Crystal & Symmetry & System & Method & Remark & Result \\
\hline
tetragonal (P42/nmc) ZrO2 with Y on 3.12% of the cation sites, Gd on 3.12% of the cation sites and compensating vacancies on 1.56% of the O sites & - & stress-free, one quasi-random Zr30YGdO63 cell & HSE06 on r²SCAN+rVV10 geometries & not checked against measurements; 4f levels left out & highest filled level relative to the polar Pca21 phase's (aligned at the anions) -0.13 eV; lowest empty level relative to the polar Pca21 phase's (aligned at the anions) 0.71 eV \\
amorphous InGaZnO_x (In/Ga/Zn molar ratio 1/1/2) & - & Zn atom (bonded to 4 O; 3.76 Å from the defect) at interstitial H (charge -1; as H on metal; nearest metals Zn at 1.6 Å, In at 1.9 Å, Ga at 2.5 Å, Ga at 3.0 Å and Ga at 3.4 Å) & LAK on r²SCAN geometries & such values missed their lab check; a learned potential made the glass; usually not the lowest form at this charge; includes a lasting rearrangement of the glass & quadrupole coupling C_Q of ⁶⁷Zn -27.1 MHz \\
Ti5Si3 & No. 193 & vanadium diffusing by the vacancy mechanism, on Ti's site, paired with a vacancy of Ti, rich limits set by the pure elements or spontaneous vacancies, ignoring other compounds & PBEsol on r²SCAN geometries & the same calculation in r2SCAN missed its lab check; diffusion in real samples may be far faster & activation energy of diffusion with equilibrium vacancies (Ti-rich) 6.06 eV; activation energy of diffusion with equilibrium vacancies (Si-rich) 4.72 eV \\
wurtzite GaN & No. 186 & O_N-H_i complex, net spin 0 μB at charge +2 and 1 μB at charge +1, in a metastable form at charge +2 & DD-r²SCAN & one charge is never the lowest (negative U); the pair isn't bound at some charges; from an extrapolated curve; such barriers missed their lab check, and real ones can be far lower & classical capture barrier from the configuration-coordinate curves (electron capture at charge +2) 0.05 eV; Marcus capture barrier (electron capture at charge +2) 0.06 eV; Marcus capture barrier (hole capture at charge +1) 0.88 eV \\
clean Ru(0001) surface & - & C atom (in C14H18Ru; bonded to 2 C and Ru, and to Ru of the surface) of reacted Ru(EtCp)2 (rearranged), coverage 0.99 per nm² & PBEsol ΔSCF on r²SCAN+rVV10 geometries & its lab check passed, but had no case like this; other products may be lower & core-level C 1s binding energy (from the Fermi level, calibrated to one measured line) 284.02 eV \\
gas-phase reaction Ir(CH3O)2F4 + CH3OH → Ir(CH3O)3F3 + HF & - & - & transition-state theory with Eckart tunneling on PBE0-D3(BJ)//ωB97X-D3(BJ) & the same calculation in ωB97M-V missed its lab check on rates; strong spin-orbit coupling is left out & log10 of the rate constant in cm³ molecule⁻¹ s⁻¹ (100 °C, high-pressure limit) -32.2; log10 of the rate constant in cm³ molecule⁻¹ s⁻¹ (200 °C, high-pressure limit) -28.3; log10 of the rate constant in cm³ molecule⁻¹ s⁻¹ (300 °C, high-pressure limit) -25.7; log10 of the rate constant in cm³ molecule⁻¹ s⁻¹ (400 °C, high-pressure limit) -23.8 \\
initially unpassivated tantalum (110) surface with chlorine adsorbed to an areal density of 4.3 atoms/nm² & - & reaction 1/2 Cl2(g) → Cl(surface), 0.92 nm² cell & r²SCAN+rVV10 & this method missed its lab check & mean reaction energy (from zero up to this coverage) -3.72 eV; mean reaction energy (from 3.3 per nm² up to this coverage) -3.47 eV \\
w-Al0.67Sc0.33N(0001) capacitor (Mo(110) electrodes, shorted, V = 0) & - & 8 cation planes thick, ordered alloy with zigzag chains of the rarer cation, bcc Mo strained to fit the film, abrupt single-domain model, with Hf in place of all the outermost cations at its top interface, polarized away from the top interface & RPBE on r²SCAN+rVV10 geometries & the same calculation in HSE06 missed its lab check & electron barrier (interface that the polarization points away from) 0.82 eV; electron barrier (interface that the polarization points toward) 1.27 eV; hole barrier (interface that the polarization points away from) 2.15 eV; hole barrier (interface that the polarization points toward) 1.70 eV \\
indium gallium oxide (amorphous, 1 In per 5 Ga) & - & Ga atom (bonded to 4 O at 1.81 to 1.87 Å) (the lower in coupling of 2 such), defect-free, quenched sample 6 & r2SCAN meta-GGA & such values missed their lab check; a learned potential made the glass & quadrupole coupling C_Q of ⁷¹Ga -15.5 MHz; field-gradient asymmetry η 0.75 \\
monoclinic ZrO2 & P21/c & Ge on Zr's site next to Sc on Zr's site, charge 0, spin 1/2, about C1 symmetry, nucleus: Zr with 7 O at 2.04 to 2.33 Å, 2.17 Å from the atom with the most spin & PBEsol on HSE06 geometries & a lower, rearranged state exists & quadrupole coupling eQVzz/h of ⁹¹Zr -36.2 MHz; net spin on the atom (in its Voronoi cell) -0.012 electrons \\
amorphous Ga2O3 & - & O atom (bonded to 3 Ga; 3.94 Å from the defect) at interstitial H (charge -1; as a hydroxyl; nearest metals Ga at 2.5 Å, Ga at 2.6 Å, Ga at 3.1 Å, Ga at 3.1 Å and Ga at 3.2 Å) & r2SCAN meta-GGA & such values missed their lab check; a learned potential made the glass; metals trap two of the electrons; includes a lasting rearrangement of the glass & quadrupole coupling C_Q of ¹⁷O 5.77 MHz; field-gradient asymmetry η 0.43 \\
HfO2 in the polar orthorhombic Pca2_1 structure with Al replacing 3.12% and Sc replacing 3.12% of the cations, charge-balanced by vacancies on 1.56% of the O sites & - & stress-free, one quasi-random Hf30AlScO63 cell, single domain, axis 1 the long one and 3 along the polarization as counted from fluorite & r²SCAN+rVV10 & - & clamped-ion piezoelectric constant e33 0.59 C/m²; internal-strain part of the piezoelectric constant e33 -2.08 C/m²; clamped-ion elastic constant C33 445 GPa \\
Al(C2H5)I2 on Al-terminated ZrAl3(110) with the ZrAl₃-type (D0₂₃) structure & - & - & r²SCAN+rVV10//rev-vdW-DF2 & the same calculation in rev-vdW-DF2 missed its lab check on binding energies; some starts fell apart, so it may be short-lived & harmonic free energy of adsorption at 10 Pa (200 °C) -0.87 eV; harmonic free energy of adsorption at 10 Pa (300 °C) -0.59 eV; harmonic free energy of adsorption at 10 Pa (400 °C) -0.31 eV \\
cuprite Cu2O & - & Zn_Cu-Zn_Cu complex, in its lowest form at each charge & HSEsol & the pair may not be bound; not checked against measurements & lowest principal value of the elastic dipole (positive if it expands the crystal) (charge +2, Fermi level at the valence band top) 2.8 eV; middle principal value of the elastic dipole (positive if it expands the crystal) (charge +2, Fermi level at the valence band top) 2.8 eV; highest principal value of the elastic dipole (positive if it expands the crystal) (charge +2, Fermi level at the valence band top) 3.8 eV \\
indium gallium oxide (amorphous, 2 In per 1 Ga) & - & O atom (bonded to 2 In and 1 Ga; 2.99 Å from the defect) at interstitial H (charge -1; as a hydroxyl; nearest metals In at 2.8 Å, In at 2.8 Å, In at 3.0 Å, In at 3.0 Å and In at 3.2 Å) & HSE06 on r²SCAN geometries & such values missed their lab check; a learned potential made the glass; metals trap two of the electrons, and in HSE06 such forms are almost never as stable as charge +1; includes a lasting rearrangement of the glass & quadrupole coupling C_Q of ¹⁷O 6.30 MHz \\
bare (-111) surface of monoclinic HfO2 & - & Cl atom (in Cl3Si; bonded to Si; one of 2 alike) of the adsorbed product of the step SiCl4 → SiCl3* + Cl*, coverage 0.76 per nm² & r²SCAN ΔSCF on r²SCAN+rVV10 geometries & its lab check passed, but had no case like this; the product may have lower forms & core-level Cl 2p3/2 binding energy (from the vacuum level of the adsorbate-free surface, calibrated to one measured line) 205.63 eV \\